Calculated properties

GGA-PBE gives Li2Mg2BiAs (P4mm) (1 + 1 superlattice) a near-Fermi-level density of states (DOS, window half-width ≈ 0.4 eV) of 0.168 states/eV per atom.
WC gives WGeSi (Cmmm, No. 65) a near-Fermi-level density of states (DOS, window half-width ≈ 0.4 eV) of 0.199 states/eV per atom.
GGA-PBEsol gives TaPbS₂ (P6₃/mmc, No. 194) (remark: doubtful) a near-Fermi-level density of states (DOS, window half-width ≈ 0.4 eV) of 0.309 states/eV per atom.
Experiment gives BiFeO3 (R3c) an ordered moment of 3.7 μB (perovskite, for Fe, neutron diffraction). GGA-PBEsol gives bismuth iron oxide (BiFeO₃) (R3c, No. 161) (remark: not the ground state) a near-Fermi-level density of states (DOS, window half-width ≈ 0.4 eV) of 0.602 states/eV per atom, a spin polarization P close to the Fermi level of -57.79 % and a largest single-site spin moment (m_max) of 2.794 μ_B.
revPBE predicts that Hf₃Zr₃O₂ (P321, No. 150) (1/1 SL) has a near-Fermi-level density of states (DOS, window half-width ≈ 0.4 eV) of 0.604 states/eV per atom.
MS2 gives Cu₄O₂SeS (P2, No. 3) (1/1 SL) a near-Fermi-level density of states (DOS, window half-width ≈ 0.4 eV) of 0.411 states/eV per atom.
LAK predicts that HfGeSi (F222, No. 22) has a near-Fermi-level density of states (DOS, window half-width ≈ 0.4 eV) of 0.287 states/eV per atom.
GGA-PBEsol gives AgPt (Pmmm, No. 47) (3/3 SL) a near-Fermi-level density of states (DOS, window half-width ≈ 0.4 eV) of 0.706 states/eV per atom, an intraband plasma frequency ωp (isotropic average) of 5.387 eV and a bulk resistivity × MFP, directional mean of 9.265 10⁻¹⁶ Ω m².
AM05 gives Pt2NiPdGe2Si2 (Pm) (1 + 1 superlattice) a near-Fermi-level density of states (DOS, window half-width ≈ 0.4 eV) of 0.293 states/eV per atom.
DFT-LDA gives AgAuNi₂Pd₂Sn₂ (P3m1, No. 156) (1/1 SL) a near-Fermi-level density of states (DOS, window half-width ≈ 0.4 eV) of 0.492 states/eV per atom.
PW91 gives SnSb (P6/mmm) (2 + 2 superlattice) a near-Fermi-level density of states (DOS, window half-width ≈ 0.4 eV) of 0.557 states/eV per atom.
r²SCAN+rVV10 gives Ta₂NbN₃ (P6̄2m, No. 189) a near-Fermi-level density of states (DOS, window half-width ≈ 0.4 eV) of 0.056 states/eV per atom.
DFT-LDA gives WC-type tantalum(IV) carbide a near-Fermi-level density of states (DOS, window half-width ≈ 0.4 eV) of 0.754 states/eV per atom.
GGA-PBE gives WC-type NbN (P-6m2) a near-Fermi-level density of states (DOS, window half-width ≈ 0.4 eV) of 0.131 states/eV per atom.
GGA-PBEsol predicts that Ni₂BC (Pbcm, No. 57) (2/2 SL) has a near-Fermi-level density of states (DOS, window half-width ≈ 0.4 eV) of 0.458 states/eV per atom.
r2SCAN meta-GGA gives ZrHfCN (P4/mmm, No. 123) a near-Fermi-level density of states (DOS, window half-width ≈ 0.4 eV) of 0.225 states/eV per atom.